Crystal; Space group; Case; Method; Remark; Result
purple plague (AuAl2); Fm-3m; -; PBEsol + Boltzmann transport; the same calculation in r2SCAN missed its lab check; "electron mean free path at 295 K, as ρλ over the phonon-limited resistivity 17.6 nm; current-weighted electron mean free path at 295 K 19.0 nm"
Ir1 Zr1; Cmcm, #63; -; r2SCAN + Boltzmann transport; this method missed its lab check; "electron mean free path at 295 K, as ρλ over the phonon-limited resistivity (along a) 13.2 nm; electron mean free path at 295 K, as ρλ over the phonon-limited resistivity (along b) 11.2 nm; electron mean free path at 295 K, as ρλ over the phonon-limited resistivity (along c) 14.3 nm; current-weighted electron mean free path at 295 K (along a) 13.8 nm; current-weighted electron mean free path at 295 K (along b) 12.9 nm; current-weighted electron mean free path at 295 K (along c) 15.6 nm"
D022 Al3Nb; -; TiAl3 prototype, Pearson symbol tI8; RPBE + Boltzmann transport; the same calculation in r2SCAN missed its lab check; "electron mean free path at 295 K, as ρλ over the phonon-limited resistivity (along a) 30.5 nm; electron mean free path at 295 K, as ρλ over the phonon-limited resistivity (along c) 25.4 nm; current-weighted electron mean free path at 295 K (along a) 38.6 nm; current-weighted electron mean free path at 295 K (along c) 38.5 nm"
phi-AgIn2; I4/mcm, #140; -; r2SCAN with spin–orbit coupling + Boltzmann transport; the same calculation in r2SCAN missed its lab check; "electron mean free path at 295 K, as ρλ over the phonon-limited resistivity (along a) 7.31 nm; electron mean free path at 295 K, as ρλ over the phonon-limited resistivity (along c) 6.77 nm; current-weighted electron mean free path at 295 K (along a) 8.00 nm; current-weighted electron mean free path at 295 K (along c) 7.69 nm"
CrB-type CaSi; Cmcm, #63; -; RPBE + Boltzmann transport; the same calculation in r2SCAN missed its lab check; "electron mean free path at 295 K, as ρλ over the phonon-limited resistivity (along a) 6.94 nm; electron mean free path at 295 K, as ρλ over the phonon-limited resistivity (along b) 7.29 nm; electron mean free path at 295 K, as ρλ over the phonon-limited resistivity (along c) 8.12 nm; current-weighted electron mean free path at 295 K (along a) 7.89 nm; current-weighted electron mean free path at 295 K (along b) 8.90 nm; current-weighted electron mean free path at 295 K (along c) 9.30 nm"
hexagonal ReB2; P63/mmc, #194; -; RPBE + Boltzmann transport; the same calculation in r2SCAN missed its lab check; "electron mean free path at 295 K, as ρλ over the phonon-limited resistivity (along a) 13.5 nm; electron mean free path at 295 K, as ρλ over the phonon-limited resistivity (along c) 20.8 nm; current-weighted electron mean free path at 295 K (along a) 14.3 nm; current-weighted electron mean free path at 295 K (along c) 23.1 nm"
L12 PdCu3; -; -; RPBE + Boltzmann transport; the same calculation in r2SCAN missed its lab check; "electron mean free path at 295 K, as ρλ over the phonon-limited resistivity 26.1 nm; current-weighted electron mean free path at 295 K 28.7 nm"
Be2 Ta3; P4/mbm, #127; -; r2SCAN with spin–orbit coupling + Boltzmann transport; "the same calculation in r2SCAN missed its lab check; the phonons aren't converged; the mean free path is too short for Boltzmann transport to be reliable"; "electron mean free path at 295 K, as ρλ over the phonon-limited resistivity (along a) 2.78 nm; electron mean free path at 295 K, as ρλ over the phonon-limited resistivity (along c) 2.97 nm; current-weighted electron mean free path at 295 K (along a) 3.00 nm; current-weighted electron mean free path at 295 K (along c) 3.34 nm"
L21 Cu2TiAl; -; -; PBEsol + Boltzmann transport; the same calculation in r2SCAN missed its lab check; "electron mean free path at 295 K, as ρλ over the phonon-limited resistivity 6.99 nm; current-weighted electron mean free path at 295 K 7.15 nm"
C40 NbSi2; -; -; r2SCAN with spin–orbit coupling + Boltzmann transport; the same calculation in r2SCAN missed its lab check; "electron mean free path at 295 K, as ρλ over the phonon-limited resistivity (along a) 5.03 nm; electron mean free path at 295 K, as ρλ over the phonon-limited resistivity (along c) 9.46 nm; current-weighted electron mean free path at 295 K (along a) 5.83 nm; current-weighted electron mean free path at 295 K (along c) 12.3 nm"
B2 Co1 Mo2; Immm, #71; -; r2SCAN + Boltzmann transport; this method missed its lab check; "electron mean free path at 295 K, as ρλ over the phonon-limited resistivity (along a) 5.07 nm; electron mean free path at 295 K, as ρλ over the phonon-limited resistivity (along b) 5.37 nm; electron mean free path at 295 K, as ρλ over the phonon-limited resistivity (along c) 5.17 nm; current-weighted electron mean free path at 295 K (along a) 5.40 nm; current-weighted electron mean free path at 295 K (along b) 5.84 nm; current-weighted electron mean free path at 295 K (along c) 5.54 nm"
NiAs-type PtPb; -; -; PBEsol + Boltzmann transport; the same calculation in r2SCAN missed its lab check; "electron mean free path at 295 K, as ρλ over the phonon-limited resistivity (along a) 6.53 nm; electron mean free path at 295 K, as ρλ over the phonon-limited resistivity (along c) 5.46 nm; current-weighted electron mean free path at 295 K (along a) 7.40 nm; current-weighted electron mean free path at 295 K (along c) 6.88 nm"
Cu2 Sc1; I4/mmm, #139; -; PBEsol + Boltzmann transport; the same calculation in r2SCAN missed its lab check; "electron mean free path at 295 K, as ρλ over the phonon-limited resistivity (along a) 11.3 nm; electron mean free path at 295 K, as ρλ over the phonon-limited resistivity (along c) 11.4 nm; current-weighted electron mean free path at 295 K (along a) 12.1 nm; current-weighted electron mean free path at 295 K (along c) 12.4 nm"
B2 RuAl; Pm-3m; -; PBEsol + Boltzmann transport; the same calculation in r2SCAN missed its lab check; "electron mean free path at 295 K, as ρλ over the phonon-limited resistivity 8.57 nm; current-weighted electron mean free path at 295 K 9.15 nm"
Al8 Mo3; C2/m, #12; -; RPBE + Boltzmann transport; "the same calculation in r2SCAN missed its lab check; it has a gap in HSE06, so may be no metal"; "electron mean free path at 295 K, as ρλ over the phonon-limited resistivity (xx, along a) 18.3 nm; electron mean free path at 295 K, as ρλ over the phonon-limited resistivity (yy, along b) 16.7 nm; electron mean free path at 295 K, as ρλ over the phonon-limited resistivity (zz) 21.1 nm; current-weighted electron mean free path at 295 K (xx, along a) 27.8 nm; current-weighted electron mean free path at 295 K (yy, along b) 26.9 nm; current-weighted electron mean free path at 295 K (zz) 31.8 nm"
Cu2 La1; P6/mmm, #191; -; r2SCAN + Boltzmann transport; this method missed its lab check; "electron mean free path at 295 K, as ρλ over the phonon-limited resistivity (along a) 6.05 nm; electron mean free path at 295 K, as ρλ over the phonon-limited resistivity (along c) 5.65 nm; current-weighted electron mean free path at 295 K (along a) 6.37 nm; current-weighted electron mean free path at 295 K (along c) 6.28 nm"
D019 MoIr3; -; -; r2SCAN with spin–orbit coupling + Boltzmann transport; the same calculation in r2SCAN missed its lab check; "electron mean free path at 295 K, as ρλ over the phonon-limited resistivity (along a) 5.83 nm; electron mean free path at 295 K, as ρλ over the phonon-limited resistivity (along c) 5.34 nm; current-weighted electron mean free path at 295 K (along a) 6.45 nm; current-weighted electron mean free path at 295 K (along c) 6.35 nm"
Ni1 Si1; Pmmn, #59; a < b setting; PBEsol + Boltzmann transport; the same calculation in r2SCAN missed its lab check; "electron mean free path at 295 K, as ρλ over the phonon-limited resistivity (along a) 12.3 nm; electron mean free path at 295 K, as ρλ over the phonon-limited resistivity (along b) 14.2 nm; electron mean free path at 295 K, as ρλ over the phonon-limited resistivity (along c) 15.7 nm; current-weighted electron mean free path at 295 K (along a) 13.8 nm; current-weighted electron mean free path at 295 K (along b) 15.8 nm; current-weighted electron mean free path at 295 K (along c) 16.8 nm"
Ni2ScAl; Fm-3m; -; r2SCAN + Boltzmann transport; this method missed its lab check; "electron mean free path at 295 K, as ρλ over the phonon-limited resistivity 6.59 nm; current-weighted electron mean free path at 295 K 7.27 nm"
D022 Al3Ti; I4/mmm; D022 structure; r2SCAN + Boltzmann transport; this method missed its lab check; "electron mean free path at 295 K, as ρλ over the phonon-limited resistivity (along a) 15.2 nm; electron mean free path at 295 K, as ρλ over the phonon-limited resistivity (along c) 15.1 nm; current-weighted electron mean free path at 295 K (along a) 16.5 nm; current-weighted electron mean free path at 295 K (along c) 15.6 nm"
Pd2 Si2 Y1; I4/mmm, #139; -; r2SCAN with spin–orbit coupling + Boltzmann transport; the same calculation in r2SCAN missed its lab check; "electron mean free path at 295 K, as ρλ over the phonon-limited resistivity (along a) 7.10 nm; electron mean free path at 295 K, as ρλ over the phonon-limited resistivity (along c) 8.71 nm; current-weighted electron mean free path at 295 K (along a) 8.18 nm; current-weighted electron mean free path at 295 K (along c) 9.40 nm"
delta-AuSn; P63/mmc; -; PBEsol + Boltzmann transport; the same calculation in r2SCAN missed its lab check; "electron mean free path at 295 K, as ρλ over the phonon-limited resistivity (along a) 10.8 nm; electron mean free path at 295 K, as ρλ over the phonon-limited resistivity (along c) 9.09 nm; current-weighted electron mean free path at 295 K (along a) 10.9 nm; current-weighted electron mean free path at 295 K (along c) 10.5 nm"
α-ThSi2-type LaSi2; -; -; r2SCAN with spin–orbit coupling + Boltzmann transport; the same calculation in r2SCAN missed its lab check; "electron mean free path at 295 K, as ρλ over the phonon-limited resistivity (along a) 6.20 nm; electron mean free path at 295 K, as ρλ over the phonon-limited resistivity (along c) 6.36 nm; current-weighted electron mean free path at 295 K (along a) 6.92 nm; current-weighted electron mean free path at 295 K (along c) 6.86 nm"
Cu3Au-type TiIr3; -; -; RPBE + Boltzmann transport; the same calculation in r2SCAN missed its lab check; "electron mean free path at 295 K, as ρλ over the phonon-limited resistivity 5.89 nm; current-weighted electron mean free path at 295 K 7.19 nm"
Au3 Zr1; Pmmn, #59; a < b setting; RPBE + Boltzmann transport; the same calculation in r2SCAN missed its lab check; "electron mean free path at 295 K, as ρλ over the phonon-limited resistivity (along a) 4.91 nm; electron mean free path at 295 K, as ρλ over the phonon-limited resistivity (along b) 4.42 nm; electron mean free path at 295 K, as ρλ over the phonon-limited resistivity (along c) 4.49 nm; current-weighted electron mean free path at 295 K (along a) 5.23 nm; current-weighted electron mean free path at 295 K (along b) 4.97 nm; current-weighted electron mean free path at 295 K (along c) 4.90 nm"
Ca1 Cu2 Si2; I4/mmm, #139; -; RPBE + Boltzmann transport; the same calculation in r2SCAN missed its lab check; "electron mean free path at 295 K, as ρλ over the phonon-limited resistivity (along a) 13.9 nm; electron mean free path at 295 K, as ρλ over the phonon-limited resistivity (along c) 14.0 nm; current-weighted electron mean free path at 295 K (along a) 14.6 nm; current-weighted electron mean free path at 295 K (along c) 14.5 nm"
Hf1 Ir3; Pm-3m, #221; -; r2SCAN with spin–orbit coupling + Boltzmann transport; the same calculation in r2SCAN missed its lab check; "electron mean free path at 295 K, as ρλ over the phonon-limited resistivity 6.83 nm; current-weighted electron mean free path at 295 K 8.43 nm"
tetragonal MoSi2; -; -; r2SCAN with spin–orbit coupling + Boltzmann transport; the same calculation in r2SCAN missed its lab check; "electron mean free path at 295 K, as ρλ over the phonon-limited resistivity (along a) 35.7 nm; electron mean free path at 295 K, as ρλ over the phonon-limited resistivity (along c) 41.0 nm; current-weighted electron mean free path at 295 K (along a) 38.0 nm; current-weighted electron mean free path at 295 K (along c) 42.0 nm"
MgNi2Sn; Fm-3m; -; r2SCAN with spin–orbit coupling + Boltzmann transport; the same calculation in r2SCAN missed its lab check; "electron mean free path at 295 K, as ρλ over the phonon-limited resistivity 9.49 nm; current-weighted electron mean free path at 295 K 13.2 nm"
cubic Laves phase Al2La; Fd-3m, #227; -; PBEsol + Boltzmann transport; "the same calculation in r2SCAN missed its lab check; the mean free path is too short for Boltzmann transport to be reliable"; "electron mean free path at 295 K, as ρλ over the phonon-limited resistivity 3.12 nm; current-weighted electron mean free path at 295 K 3.65 nm"
B2 Mo3; P4/mbm, #127; -; r2SCAN + Boltzmann transport; this method missed its lab check; "electron mean free path at 295 K, as ρλ over the phonon-limited resistivity (along a) 4.31 nm; electron mean free path at 295 K, as ρλ over the phonon-limited resistivity (along c) 3.79 nm; current-weighted electron mean free path at 295 K (along a) 4.79 nm; current-weighted electron mean free path at 295 K (along c) 4.33 nm"
Si1 Ta2; I4/mcm, #140; -; r2SCAN + Boltzmann transport; this method missed its lab check; "electron mean free path at 295 K, as ρλ over the phonon-limited resistivity (along a) 4.22 nm; electron mean free path at 295 K, as ρλ over the phonon-limited resistivity (along c) 5.11 nm; current-weighted electron mean free path at 295 K (along a) 4.75 nm; current-weighted electron mean free path at 295 K (along c) 5.81 nm"